SCAN predicts that cubic indium phosphide (F4̄3m) (+1% biaxial strain parallel to (001)) has a reciprocal of the direction-averaged inverse hole effective mass of 0.118 m0. Experimentally, unstrained InP (F-43m) has a hole mass of 0.64 m_e (density-of-states).